Calculated properties

At the MS0 level, ordered Sc0.5Ga0.25Al0.25N (space group C2/m, no. 12) shows an energy of formation of -1.3 eV per atom. At the r2SCAN meta-GGA level, rock-salt NaBr (space group Fm-3m) (+3.38% shear strain between [110] and [001]) shows a mean distance to the nearest neighbour of 2.974 Å, a shortest distance from Na to its first shell of neighbours of 2.974 Å and a longest distance from Na to its first shell of neighbours of 2.974 Å. At the r2SCAN meta-GGA level, ordered Cs1.5KLi0.5Sb (space group R-3m, no. 166) shows a density of 3.596 g/cm³, a mean distance to the nearest neighbour of 3.329 Å, a lattice constant a of 6.278 Å, a lattice constant c of 29.52 Å and a mean distance from the Li site to its 2 nearest neighbours of 2.638 Å. At the HSE06 hybrid DFT level, Ta5Pd (space group Cmmm, no. 65) shows a density of states within about 0.2 eV of the Fermi level of 0.616 states/eV per atom. At the r²SCAN+rVV10 level, Ta4Mo (space group R-3m, no. 166) shows a density of states within about 0.2 eV of the Fermi level of 1.028 states/eV per atom. At the HLE16 level, Sr2Si2AsP3 (space group C2) shows a mean electronic relative permittivity of 7.984 and a long-wavelength refractive index (mean over directions) of 2.826. According to rSCAN, GeSi3 (space group Pmm2) has a calculated band gap of 0.4 eV. According to DFT (PBEsol), reidite (zirconium silicate) (space group I41/a, no. 88) (at 15 gigapascals) has a calculated smallest direct gap of 4.505 eV. At the DFT-LDA level, YCuSe2 (space group C2/m, no. 12) shows a lowest optical phonon at the zone centre (negative if imaginary) of 73.20 cm⁻¹. According to DFT (PBEsol), Ge4C (space group R3m, no. 160) (under biaxial strain of +1% in the (0001) plane) has a calculated band gap of 0.0 eV. At the SevenNet-0 (machine-learned potential) level, CsPbO6I (space group P312, no. 149) shows a shear modulus (Hill average) of 14.73 GPa, a Young's modulus (Hill average) of 37.84 GPa, an elastic constant C11 of 90.07 GPa, an elastic constant C12 of 47.28 GPa, an elastic constant C13 of 7.34 GPa and an elastic constant C33 of 26.35 GPa. According to PBEsol+DMFT, MgCoO2 (space group P4/mmm, no. 123) (remark: not the ground state) has a largest lasting moment of a d shell in the paramagnet of 2.863 μB and a largest instantaneous moment of a d shell of 2.885 μB.